Relaxed structures from a DFT study of interstitial H near the interface of Si3N4 on GaN(1-100)

They can include metastable forms and reference structures, such as a clean host or a free molecule. Learned potentials proposed many of the starting structures, and made any amorphous part.

A periodic cell (Ga80H19N150Si50, charge -1), relaxed in HSE06:
299
Lattice="12.7344 0 0 0 10.3688 0 -0.7444 -0.0573 24.4299" pbc="T T T"
Ga 7.785 2.588 0.449
Ga 4.672 2.415 0.473
Ga 10.937 2.435 0.525
N 4.561 4.469 0.515
N 1.422 9.611 0.616
Ga 1.476 2.522 0.686
N 10.826 4.454 0.746
N 1.286 4.575 0.687
N 7.69 4.605 0.694
N 10.839 9.686 0.685
Ga 1.274 7.691 0.911
Ga 10.832 7.721 0.932
Ga 4.551 7.753 0.928
N 4.733 9.693 0.853
Ga 7.709 7.706 0.965
N 7.769 9.643 0.975
N 9.336 1.945 1.537
N 12.53 1.915 1.538
Ga 12.536 10.331 1.522
N 3.096 1.943 1.63
N 6.265 1.982 1.561
Ga 2.95 5.141 1.559
Ga 9.352 0.006 1.737
Ga 6.097 5.117 1.689
Ga 9.276 5.131 1.741
Ga 12.445 5.134 1.698
N 2.91 7.094 1.734
Ga 3.031 10.357 1.659
Ga 6.222 0.045 1.796
N 6.099 7.053 1.831
N 12.411 7.092 1.842
N 9.279 7.07 1.877
Ga 12.503 2.521 3.426
Ga 6.196 2.551 3.445
Ga 9.338 2.551 3.448
N 2.97 4.551 3.392
N 12.508 9.69 3.41
N 6.126 4.497 3.51
N 9.304 4.492 3.545
N 12.49 4.481 3.513
N 2.976 9.674 3.472
Ga 3.018 2.58 3.564
Ga 2.937 7.717 3.564
Ga 6.131 7.73 3.62
Ga 12.472 7.742 3.618
N 6.183 9.681 3.576
N 9.354 9.706 3.55
Ga 9.309 7.743 3.65
N 1.327 1.859 4.319
N 4.663 1.857 4.362
N 7.773 1.926 4.409
N 10.922 1.92 4.39
Ga 1.381 5.128 4.413
Ga 4.523 5.139 4.44
Ga 1.363 10.312 4.374
Ga 4.565 10.313 4.435
Ga 10.961 10.342 4.421
Ga 7.712 5.142 4.467
Ga 10.912 5.132 4.466
N 1.349 7.092 4.478
N 4.524 7.099 4.493
N 7.714 7.093 4.533
N 10.898 7.089 4.537
Ga 7.761 10.348 4.47
H 2.981 3.226 5.317
Ga 1.501 2.589 6.172
Ga 4.467 2.597 6.199
N 1.376 9.679 6.229
Ga 10.955 2.549 6.26
Ga 7.731 2.561 6.271
N 7.731 4.511 6.297
N 10.905 4.501 6.3
N 1.338 4.56 6.285
N 4.596 4.569 6.303
Ga 1.36 7.725 6.306
Ga 4.543 7.735 6.322
Ga 10.906 7.746 6.346
Ga 7.721 7.756 6.344
N 4.544 9.685 6.271
N 7.75 9.71 6.288
N 10.954 9.704 6.264
Ga -0.179 -0.017 7.178
Ga 6.133 0.004 7.158
N -0.164 1.932 7.169
N 9.346 1.927 7.193
N 6.125 1.954 7.192
Ga 2.965 5.146 7.197
Ga 9.313 5.139 7.224
Ga 12.501 5.144 7.209
Ga 6.156 5.169 7.236
N 2.95 7.104 7.231
N 9.307 7.097 7.249
N 12.497 7.102 7.23
Ga 2.95 10.316 7.193
Ga 9.354 10.345 7.17
N 2.977 1.864 7.277
N 6.139 7.125 7.256
Ga -0.18 2.531 9.026
Ga 6.151 2.589 9.044
Ga 9.346 2.554 9.043
N -0.217 4.486 9.046
Ga -0.243 7.732 9.045
N -0.18 9.688 9.025
N 2.96 9.686 9.035
N 6.149 9.732 8.977
N 9.345 9.683 8.985
Ga 2.983 2.565 9.057
N 2.983 4.523 9.059
N 6.152 4.535 9.075
N 9.294 4.504 9.071
Ga 2.952 7.74 9.052
Ga 9.286 7.728 9.077
Ga 6.132 7.777 9.077
Ga 4.564 0.032 9.874
Ga 7.754 -0.013 9.867
N 10.89 7.051 9.947
Ga 10.938 10.294 9.903
N 1.41 1.905 10.015
N 7.759 1.949 9.993
N 10.951 1.88 9.966
N 4.562 1.99 10.033
Ga 1.377 5.125 9.96
Ga 10.911 5.094 9.953
Ga 4.576 5.167 10.013
Ga 7.71 5.155 10.046
N 1.346 7.086 9.955
N 4.538 7.121 9.991
N 7.695 7.109 10.044
Ga 1.398 10.321 9.994
N 7.758 9.688 11.639
N 10.947 9.591 11.69
N 4.616 9.777 11.651
Ga 1.455 2.524 11.844
Ga 10.976 2.459 11.82
Ga 7.795 2.596 11.85
N 10.9 4.402 11.762
N 1.405 4.469 11.794
Ga 10.834 7.647 11.764
Ga 1.296 7.733 11.754
Ga 4.487 7.821 11.783
Ga 4.572 2.67 11.88
N 7.659 4.55 11.914
N 4.61 4.618 11.89
Ga 7.653 7.765 11.894
N 1.432 9.69 11.864
Ga 6.226 0.048 12.545
N -0.302 6.964 12.643
Ga 9.359 10.149 12.616
N 6.18 1.968 12.658
Ga -0.236 4.963 12.711
N 2.855 7.101 12.71
Ga -0.23 10.248 12.748
N 9.383 1.74 12.79
N -0.099 1.853 12.762
Ga 9.332 4.96 12.791
Ga 2.944 5.165 12.764
N 9.27 6.944 12.771
Ga 3.137 10.333 12.768
N 6.002 7.372 12.94
N 3.034 1.928 12.991
Ga 6.12 5.3 13.041
H 6.181 2.145 13.662
N 3.845 9.165 14.146
H 11.968 9.873 14.141
Si 2.673 7.981 14.231
N 8.968 9.202 14.206
Si -0.298 7.425 14.307
N 9.301 3.884 14.376
N -0.31 4.049 14.358
N 3.167 4.35 14.42
Si 9.278 7.545 14.444
Si 5.457 8.552 14.352
N 6.375 9.967 14.373
Si 9.582 2.195 14.507
Si -0.108 2.388 14.463
N 1.06 8.45 14.623
Si 2.908 2.667 14.653
N 6.016 5.001 14.995
N 10.88 7.511 14.97
N 11.165 1.781 15.127
Si 7.88 10.042 15.184
N 1.398 2.152 15.403
N 0.284 6.294 15.435
H 11.171 0.858 15.54
Si 4.473 4.428 15.53
N 8.42 6.322 15.493
N 8.585 1.231 15.626
N 2.877 7.151 15.695
N 4.264 2.661 15.814
N 5.576 7.58 15.757
Si 9.177 4.685 15.858
Si -0.365 4.829 15.855
Si 6.756 6.307 16.033
H 10.936 7.272 15.952
Si 1.276 7.452 16.1
H 7.323 3.525 16.473
N 10.773 4.858 16.518
N 7.698 9.046 16.544
Si 4.197 7.122 16.696
H 6.727 8.783 16.671
N 2.22 0.115 16.908
N 8.254 3.56 16.886
N 4.263 5.379 16.99
Si 1.612 1.761 17.144
H 1.571 4.871 17.125
N 0.633 4.503 17.24
Si 8.652 1.883 17.293
Si 4.412 2.249 17.477
N 0.794 8.027 17.576
H 9.904 9.782 17.598
N 6.607 6.261 17.895
Si 1.034 9.726 17.867
N 12.04 9.949 17.948
N 4.775 0.609 18.031
Si 8.525 9.47 17.951
N 2.838 2.526 18.146
Si 10.863 5.342 18.128
N 3.84 8.107 18.081
Si 3.424 9.851 18.106
N 5.617 3.296 18.235
N 7.732 0.671 18.298
N 0.233 1.998 18.277
N 10.097 2.113 18.28
Si 5.37 5.096 18.253
N 10.907 7.035 18.315
Si 12.081 8.215 18.476
Si 11.496 1.048 18.714
Si 0.366 3.699 18.73
H 2.337 6.195 18.859
Si 6.203 0.283 19.022
N 9.334 5.133 18.976
N 8.457 8.076 18.96
N 11.571 4.218 19.242
N 2.088 9.854 19.246
Si 6.853 7.512 19.273
Si 9.959 3.518 19.411
Si 9.534 6.84 19.393
Si 3.419 7.006 19.413
N 6.038 9.011 19.394
N 4.766 5.861 19.708
Si 5.793 2.774 19.903
Si 2.751 2.894 19.867
N 1.564 4.178 19.915
H 7.51 4.351 19.888
N -0.145 8.373 20.082
H 5.355 8.941 20.143
N 11.042 0.456 20.362
N 6.011 1.179 20.504
N 4.311 3.275 20.494
Si 1.483 8.935 20.529
N 6.959 3.84 20.58
N 2.817 7.834 20.813
N 9.447 2.83 20.93
N 2.119 1.825 21.018
H 12.065 3.356 20.966
N 9.969 6.886 21.01
N 6.877 7.234 20.999
Si 4.773 4.804 21.11
H 10.669 6.173 21.227
Si 11.869 9.507 21.172
H 6.939 6.273 21.293
H 2.804 1.205 21.43
N -0.64 2.527 21.547
Si 1.742 4.985 21.469
Si 10.614 1.706 21.556
N 0.687 9.782 21.816
Si 8.019 3.233 21.876
N 3.345 5.212 21.877
Si 0.949 2.325 22.16
Si 5.88 1.013 22.299
N 1.16 6.393 22.362
Si 9.77 7.824 22.388
Si 6.932 8.268 22.444
H 11.555 3.913 22.471
Si 2.618 7.452 22.505
N 10.967 9.055 22.526
N 8.507 9.031 22.641
N 1.195 3.926 22.656
N 5.579 4.857 22.673
N 5.738 9.591 22.668
N 7.112 2.106 22.899
N 8.444 4.602 22.853
N 11.442 4.858 22.851
N 2.683 9.183 23.103
N 10.126 1.316 23.187
N 4.422 1.256 23.297
Si 0.319 5.202 23.432
Si 4.074 5.295 23.43
Si 9.826 10.017 23.385
Si 1.213 10.084 23.393
Si 6.991 5.332 23.522
Si 4.18 9.925 23.534
N 1.025 1.393 23.569
Si 9.945 5.156 23.581
N 6.89 7.029 23.643
N 9.877 6.819 23.732
N 3.749 6.929 23.672
H -0.008 6.807 24.086
H 6.967 9.845 24.422

A periodic cell (Ga160H37N300Si100, charge +1), relaxed in HSE06:
597
Lattice="12.7344 10.3688 0 -12.7344 10.3688 0 -0.7444 -0.0573 24.4299" pbc="T T T"
Ga -8.046 12.789 0.444
Ga 4.685 12.789 0.448
Ga -4.948 12.962 0.447
Ga 7.784 12.962 0.447
Ga -1.799 2.439 0.517
N 4.558 4.467 0.529
Ga -1.796 12.807 0.521
N 4.561 14.837 0.526
N -11.307 9.605 0.614
N 1.428 9.609 0.619
Ga 1.467 2.527 0.652
N -5.04 4.608 0.7
N 1.295 4.574 0.7
N -1.888 9.691 0.69
N 10.838 9.688 0.683
Ga 1.466 12.897 0.654
N -1.909 14.825 0.748
N 1.294 14.944 0.694
N -5.045 14.976 0.699
N -1.906 4.457 0.752
N -7.994 9.687 0.849
Ga -8.177 7.747 0.923
Ga -1.897 7.727 0.927
Ga 1.28 7.688 0.91
Ga 4.552 7.752 0.928
N 4.732 9.691 0.855
Ga 1.279 18.049 0.9
Ga -1.902 18.091 0.921
Ga -5.017 7.711 0.959
Ga 7.71 7.711 0.959
N -4.963 9.65 0.977
N 7.765 9.65 0.977
Ga -0.193 10.341 1.514
Ga 12.532 10.331 1.489
N -3.398 12.319 1.541
N 9.339 12.318 1.542
N -0.193 1.918 1.551
Ga 2.956 5.137 1.569
Ga -9.694 10.334 1.613
Ga 3.03 10.346 1.633
N -9.639 12.296 1.597
N -0.192 12.294 1.553
N 3.095 12.305 1.598
N -6.482 12.359 1.578
N 6.255 12.36 1.578
Ga 2.955 15.498 1.567
Ga -3.455 5.139 1.737
Ga -0.294 5.146 1.686
Ga 6.103 5.128 1.683
Ga -3.377 10.381 1.731
Ga 9.351 10.379 1.728
Ga -3.458 15.506 1.734
Ga -0.294 15.507 1.683
Ga 6.106 15.496 1.681
N 2.915 17.448 1.743
N -6.629 7.063 1.835
N 2.914 7.086 1.759
N 6.1 7.064 1.839
Ga -6.509 10.421 1.786
Ga 6.219 10.424 1.789
N -0.321 17.463 1.836
N -3.449 7.076 1.878
N -0.318 7.103 1.851
N -3.454 17.444 1.874
Ga -0.226 2.539 3.421
Ga 3.035 2.558 3.434
N 2.966 4.511 3.446
N -9.733 9.674 3.449
N -0.209 9.733 3.421
Ga -3.398 12.927 3.438
Ga -0.213 12.916 3.431
Ga 3.022 12.935 3.442
Ga 9.336 12.926 3.438
N 2.97 14.892 3.44
N -0.234 20.063 3.396
N -3.421 4.497 3.549
N -0.236 4.49 3.516
N 2.978 9.714 3.472
N 9.351 9.714 3.549
Ga -6.551 12.941 3.45
Ga 6.184 12.942 3.451
N -6.614 14.88 3.512
N -3.435 14.866 3.545
N -0.242 14.87 3.511
N 6.134 14.88 3.508
Ga -6.598 7.749 3.614
Ga 9.304 7.75 3.641
Ga -3.42 7.756 3.644
Ga -0.26 7.78 3.615
Ga 2.942 7.756 3.566
Ga 6.127 7.756 3.617
N -6.563 9.714 3.583
N -3.376 9.719 3.551
N 6.164 9.719 3.585
Ga -0.273 18.104 3.605
Ga 2.954 18.078 3.555
N 1.398 1.868 4.315
Ga -11.36 10.254 4.275
N -1.794 1.923 4.393
Ga 1.372 5.188 4.354
Ga 4.534 5.165 4.431
Ga -8.173 10.343 4.434
Ga 10.953 10.34 4.415
Ga -1.773 10.361 4.42
Ga 1.376 10.362 4.379
Ga 4.553 10.364 4.438
N -8.148 12.297 4.412
N -4.976 12.304 4.411
N -1.8 12.308 4.391
N 1.399 12.314 4.369
N 4.593 12.314 4.41
N 7.764 12.304 4.411
Ga 1.371 15.514 4.402
Ga 4.541 15.516 4.427
Ga -5.014 5.156 4.46
Ga -1.822 5.152 4.46
N -8.203 7.1 4.491
N -5.018 7.107 4.529
N -1.828 7.106 4.536
N 1.353 7.129 4.479
N 4.52 7.117 4.499
N 7.708 7.107 4.529
Ga -4.968 10.355 4.468
Ga 7.759 10.356 4.468
Ga -5.021 15.525 4.46
Ga -1.83 15.503 4.457
N -1.841 17.459 4.529
N 1.353 17.489 4.481
Ga 1.38 1.849 6.204
Ga -1.806 2.559 6.249
N 1.375 9.723 6.229
N -11.36 9.789 6.223
Ga 1.386 12.938 6.235
N -5.007 4.517 6.291
N -1.815 4.508 6.299
N 4.545 4.528 6.277
N 1.386 4.768 6.276
Ga -8.176 7.731 6.313
Ga -5.009 7.751 6.343
Ga -1.836 7.767 6.342
Ga 1.364 7.77 6.306
Ga 4.552 7.784 6.317
Ga 7.718 7.751 6.343
N -8.163 9.688 6.259
N -4.975 9.707 6.283
N -1.783 9.718 6.261
N 4.546 9.732 6.268
N 7.746 9.707 6.284
N 10.926 9.678 6.253
Ga -8.159 12.946 6.254
Ga -4.985 12.938 6.267
Ga -1.8 12.93 6.258
Ga 4.574 12.947 6.263
Ga 7.75 12.939 6.267
N -5.014 14.885 6.29
N -1.823 14.882 6.297
N 1.381 14.896 6.254
N 4.553 14.9 6.274
Ga -1.845 18.087 6.339
Ga 1.363 18.116 6.302
H 1.426 3.771 6.403
N -0.226 1.868 7.199
Ga -3.426 5.147 7.228
Ga -0.27 5.211 7.233
Ga 3.028 5.243 7.246
Ga 6.145 5.166 7.226
N -6.6 7.111 7.249
N -3.424 7.1 7.248
N -0.234 7.141 7.229
N 6.124 7.12 7.247
N 2.963 7.167 7.234
Ga -9.708 10.264 7.222
Ga -3.378 10.348 7.176
Ga -0.194 10.348 7.191
Ga 9.338 10.339 7.177
Ga -6.568 10.357 7.168
Ga 2.951 10.363 7.18
Ga 6.148 10.366 7.169
N -9.741 12.257 7.193
N -6.584 12.313 7.207
N -3.391 12.301 7.195
N -0.197 12.301 7.188
N 2.974 12.318 7.186
N 6.16 12.32 7.21
N 9.351 12.294 7.192
Ga -3.425 15.507 7.23
Ga -0.215 15.509 7.196
Ga 2.965 15.529 7.205
Ga 6.142 15.526 7.227
N -0.223 17.481 7.22
N 2.949 17.499 7.222
Ga -0.27 20.619 7.234
N -3.435 17.461 7.251
N -0.209 4.489 9.029
N 2.984 4.538 9.049
N -9.769 9.692 9.038
N -6.583 9.726 8.976
N -3.388 9.686 8.984
N -0.181 9.703 9.03
N 2.96 9.735 9.015
N 6.15 9.731 8.977
N 9.345 9.682 8.985
Ga -9.758 12.957 9.04
Ga 2.983 12.96 9.036
N -0.211 14.865 9.032
Ga -0.189 2.537 9.059
Ga -3.388 2.555 9.052
N -3.437 4.503 9.065
Ga -9.779 7.734 9.066
Ga -3.446 7.731 9.082
Ga -6.598 7.768 9.081
Ga -0.244 7.753 9.06
Ga 2.955 7.788 9.064
Ga 6.131 7.775 9.081
Ga -3.391 12.924 9.053
Ga -0.193 12.911 9.052
Ga -6.572 12.965 9.068
Ga 6.166 12.965 9.07
N -6.592 14.908 9.062
N -3.444 14.871 9.067
N 2.986 14.912 9.051
N 6.15 14.907 9.064
Ga -3.453 18.093 9.083
Ga -0.246 18.072 9.063
N -0.187 20.03 9.053
N -1.84 7.052 9.943
N 1.352 7.103 9.947
Ga -1.801 10.299 9.915
Ga 10.924 10.288 9.929
Ga -8.156 10.402 9.887
Ga -4.976 10.353 9.877
Ga 4.569 10.413 9.877
Ga 7.754 10.353 9.878
N -1.85 17.413 9.947
N -1.782 1.876 9.968
N 1.418 1.906 9.988
Ga -1.827 5.099 9.96
Ga 1.378 5.145 9.966
Ga -5.023 5.158 10.049
Ga 4.581 5.182 10.026
N -8.194 7.125 9.989
N -5.036 7.109 10.041
N 4.532 7.134 9.987
N 7.691 7.109 10.041
Ga -11.337 10.318 10.007
Ga 1.397 10.34 10
N -4.977 12.316 9.996
N -1.788 12.253 9.971
N 1.418 12.292 9.995
N 7.765 12.316 9.997
N -8.186 12.363 10.003
N 4.556 12.37 10.01
Ga -5.026 15.526 10.05
Ga -1.828 15.46 9.956
Ga 1.378 15.496 9.97
Ga 4.581 15.541 10.022
N 1.352 17.456 9.957
N -4.975 9.686 11.64
N 7.76 9.686 11.642
N 4.616 9.784 11.645
N -1.787 9.589 11.691
N 10.946 9.585 11.701
N -8.116 9.78 11.651
Ga -1.76 2.459 11.834
Ga 1.46 2.525 11.843
N -1.831 4.4 11.756
N 1.406 4.469 11.781
Ga -1.902 7.647 11.77
Ga 1.296 7.74 11.76
Ga -8.245 7.822 11.793
Ga 4.487 7.828 11.792
Ga -1.76 12.829 11.834
Ga 1.46 12.896 11.845
N -1.834 14.77 11.758
N 1.406 14.839 11.791
Ga -1.905 18.009 11.773
Ga 1.296 18.101 11.765
N -5.074 4.549 11.908
N 4.609 4.618 11.884
Ga -5.079 7.764 11.903
Ga 7.652 7.764 11.903
N -11.301 9.692 11.86
N 1.434 9.697 11.856
Ga -8.17 13.041 11.878
Ga -4.936 12.965 11.864
Ga 4.567 13.042 11.88
Ga 7.8 12.966 11.864
N -5.077 14.917 11.909
N 4.611 14.988 11.886
Ga 6.226 10.416 12.549
N -0.3 6.963 12.636
Ga -3.374 10.147 12.625
Ga 9.357 10.146 12.63
Ga -6.504 10.415 12.552
N -6.562 12.336 12.647
N 6.176 12.337 12.649
N -0.302 17.33 12.637
Ga -0.234 4.964 12.714
N 2.855 7.102 12.704
Ga -0.236 15.33 12.715
N 2.858 17.47 12.706
N -0.095 1.852 12.753
Ga -3.402 4.96 12.794
Ga 2.944 5.169 12.767
N -3.462 6.942 12.768
Ga -12.962 10.246 12.759
Ga -0.228 10.248 12.753
Ga -9.594 10.334 12.775
Ga 3.139 10.336 12.771
N -3.353 12.106 12.79
N 9.384 12.106 12.79
N -0.096 12.222 12.755
Ga -3.404 15.327 12.795
Ga 2.946 15.535 12.768
N -3.466 17.31 12.77
N -6.729 7.372 12.938
N 6.002 7.371 12.937
Ga -6.613 5.301 13.048
Ga 6.121 5.303 13.049
N -9.702 12.298 12.98
N 3.035 12.299 12.983
H -6.571 12.515 13.651
H 6.169 12.513 13.654
N -8.888 9.162 14.14
N 3.846 9.163 14.136
H -0.769 9.872 14.142
Si -10.059 7.979 14.233
Si 2.674 7.981 14.231
N -3.772 9.196 14.204
N 8.961 9.195 14.209
H -0.764 20.247 14.15
Si -0.296 7.422 14.304
Si -0.297 17.788 14.305
N -3.433 3.882 14.372
N -0.308 4.047 14.352
N 3.171 4.348 14.414
Si -3.456 7.541 14.448
Si -7.275 8.553 14.358
Si 5.458 8.553 14.357
N -6.36 9.97 14.375
N 6.373 9.97 14.373
N -3.435 14.25 14.373
N -0.311 14.414 14.354
N 3.172 14.717 14.417
Si -3.458 17.909 14.449
Si -3.152 2.193 14.512
Si -0.104 2.386 14.462
Si -3.152 12.561 14.512
Si -0.104 12.754 14.463
N 1.061 8.449 14.614
N 1.061 18.815 14.614
Si -9.825 13.036 14.654
Si 2.91 13.035 14.655
N -1.852 7.509 14.964
N -6.717 15.369 14.993
N 6.019 15.368 14.993
N -1.853 17.877 14.964
N -1.566 1.777 15.12
N -1.567 12.145 15.12
Si -4.853 10.04 15.188
Si 7.878 10.04 15.189
N 1.4 2.149 15.397
N 0.289 6.29 15.426
N 1.4 12.518 15.398
N 0.288 16.657 15.428
H -1.56 0.861 15.549
Si 4.475 4.426 15.529
N -4.313 6.319 15.489
H -1.562 11.228 15.548
Si 4.477 14.794 15.53
N -4.314 16.688 15.491
N -4.147 11.596 15.627
N 8.586 11.597 15.626
N 2.878 7.151 15.693
N 2.879 17.518 15.694
N -7.158 7.577 15.755
N 5.575 7.577 15.755
N -8.469 13.028 15.811
N 4.268 13.027 15.811
Si -3.556 4.682 15.858
Si -0.363 4.827 15.853
H -1.795 7.276 15.948
Si -3.557 15.05 15.859
Si -0.365 15.194 15.855
H -1.796 17.645 15.948
Si -5.975 6.307 16.035
Si 6.758 6.308 16.036
Si 1.276 7.449 16.098
Si 1.276 17.816 16.098
N -1.96 4.855 16.515
N -5.036 9.041 16.545
N 7.694 9.043 16.547
H -5.411 13.889 16.466
H 7.324 13.89 16.464
N -1.961 15.223 16.516
Si -8.536 7.118 16.696
Si 4.197 7.119 16.695
H -6.009 8.789 16.679
H 6.72 8.792 16.681
N -4.481 3.557 16.881
N -10.515 10.482 16.904
N 2.22 10.481 16.905
N -4.482 13.925 16.882
N 4.264 5.376 16.988
N 4.266 15.745 16.988
Si 1.612 1.758 17.142
H 1.573 4.87 17.124
Si 1.613 12.127 17.143
H 1.572 15.237 17.124
N 0.635 4.502 17.238
N 0.634 14.87 17.238
Si -4.085 12.249 17.295
Si 8.649 12.249 17.295
Si -8.321 12.614 17.476
Si 4.415 12.614 17.476
N 0.79 8.025 17.571
H -2.83 9.78 17.598
H 9.903 9.779 17.596
N 0.79 18.394 17.571
N -6.125 6.26 17.893
N 6.607 6.26 17.894
Si -11.703 9.724 17.862
Si 1.032 9.724 17.863
N -0.696 9.947 17.947
N -0.697 20.317 17.945
Si -4.208 9.468 17.953
Si 8.525 9.468 17.953
N -7.961 10.976 18.034
N 4.774 10.975 18.035
Si -1.873 5.339 18.127
N -8.893 8.103 18.08
N 3.84 8.103 18.08
Si -9.311 9.847 18.103
Si 3.424 9.847 18.104
N -9.896 12.895 18.142
N 2.84 12.894 18.142
Si -1.872 15.708 18.127
N -7.119 13.662 18.237
N 5.618 13.661 18.238
N 0.232 1.998 18.271
N -2.64 2.112 18.279
Si 5.37 5.093 18.251
N -1.83 7.033 18.312
N -5.004 11.037 18.299
N 7.731 11.038 18.3
N 0.232 12.366 18.273
N -2.639 12.48 18.28
Si 5.373 15.461 18.251
N -1.831 17.402 18.309
Si -0.657 8.214 18.471
Si -0.658 18.582 18.469
Si -1.239 1.048 18.709
Si 0.364 3.697 18.726
Si -1.239 11.416 18.71
Si 0.364 14.065 18.727
H 2.337 6.189 18.858
H 2.34 16.556 18.856
N -3.402 5.13 18.974
N -4.279 8.075 18.963
N 8.454 8.075 18.962
Si -6.531 10.648 19.023
Si 6.203 10.648 19.025
N -3.403 15.499 18.974
N -1.165 4.215 19.242
N -10.649 9.848 19.241
N 2.086 9.848 19.243
N -1.165 14.584 19.242
Si -5.882 7.51 19.272
Si 6.851 7.51 19.272
Si -2.778 3.517 19.408
Si -3.202 6.839 19.39
Si 3.419 7.001 19.41
N -6.698 9.008 19.399
N 6.037 9.009 19.4
Si -2.778 13.885 19.409
Si -3.203 17.207 19.388
Si 3.421 17.369 19.408
N 4.767 5.858 19.708
N 4.77 16.228 19.708
Si 2.752 2.89 19.861
N 1.561 4.172 19.919
H -5.231 4.353 19.895
Si -6.945 13.142 19.904
Si 5.79 13.141 19.905
Si 2.753 13.258 19.861
N 1.563 14.541 19.917
H -5.232 14.722 19.894
N -0.15 8.369 20.079
H -7.396 8.935 20.133
H 5.336 8.935 20.131
N -0.151 18.737 20.077
N -1.689 10.829 20.364
N 11.046 10.83 20.363
Si -11.256 8.922 20.517
Si 1.479 8.924 20.52
N -6.72 11.547 20.507
N 6.015 11.547 20.509
N -8.427 13.641 20.5
N 4.309 13.641 20.5
N -5.785 14.213 20.587
N 6.951 14.213 20.588
N -9.92 7.827 20.809
N 2.814 7.828 20.811
N -3.291 2.828 20.93
N -3.291 13.197 20.931
H -0.67 3.349 20.951
N -2.765 6.885 21.011
N -5.855 7.23 21.001
N 6.877 7.229 21.001
N -10.629 12.184 21
N 2.106 12.184 20.999
H -0.67 13.718 20.952
N -2.766 17.253 21.007
Si 4.778 4.802 21.109
Si 4.78 15.171 21.109
H -2.054 6.18 21.218
Si -0.865 9.508 21.167
H -2.056 16.548 21.216
Si -0.866 19.876 21.164
H -5.758 6.27 21.29
H 6.975 6.269 21.29
H -9.981 11.503 21.365
H 2.753 11.502 21.364
Si 1.747 4.978 21.467
Si 1.749 15.345 21.465
Si -2.121 1.709 21.554
N -0.646 2.539 21.559
Si -2.121 12.077 21.556
N -0.646 12.906 21.558
N -12.044 9.774 21.807
N 0.691 9.775 21.81
N 3.348 5.222 21.875
Si -4.717 13.602 21.875
Si 8.018 13.602 21.876
N 3.35 15.591 21.874
Si 0.949 2.319 22.149
Si 0.949 12.686 22.148
Si -6.849 11.38 22.294
Si 5.884 11.38 22.297
N 1.157 6.383 22.364
Si -2.958 7.825 22.387
Si -5.799 8.267 22.439
Si 6.931 8.267 22.439
N 1.159 16.75 22.361
Si -2.962 18.194 22.382
H -1.17 3.905 22.471
Si 2.618 7.441 22.499
N -1.763 9.057 22.529
H -1.172 14.274 22.47
Si 2.62 17.807 22.496
N -1.767 19.427 22.525
N -4.224 9.03 22.649
N 8.507 9.03 22.644
N 1.214 3.914 22.665
N -6.993 9.59 22.668
N 5.739 9.59 22.671
N 1.213 14.282 22.661
N -7.16 15.217 22.684
N 5.578 15.217 22.683
N -4.288 4.599 22.859
N -1.283 4.845 22.869
N -5.622 12.474 22.907
N 7.113 12.474 22.907
N -4.292 14.969 22.858
N -1.285 15.215 22.866
N -10.048 9.175 23.104
N 2.685 9.175 23.107
N -2.604 11.688 23.195
N 10.13 11.688 23.194
N -8.305 11.621 23.302
N 4.428 11.622 23.305
Si 0.329 5.192 23.428
Si 4.07 5.293 23.43
Si -2.905 10.018 23.383
Si 9.823 10.018 23.376
Si -11.519 10.074 23.377
Si 1.214 10.075 23.383
Si 0.329 15.558 23.424
Si 4.074 15.661 23.428
Si -5.742 5.332 23.521
Si -8.55 9.918 23.523
Si 4.181 9.921 23.529
Si -5.745 15.701 23.521
N 1.018 1.383 23.56
Si -2.786 5.157 23.578
N -5.843 7.029 23.644
N 6.887 7.029 23.644
N 1.019 11.753 23.561
Si -2.787 15.524 23.576
N -2.848 6.818 23.733
N -8.99 6.923 23.677
N 3.737 6.921 23.684
N -2.853 17.187 23.728
H 0.009 6.814 24.086
H 0.004 17.191 24.071
H -5.765 9.846 24.422
H 6.959 9.846 24.422
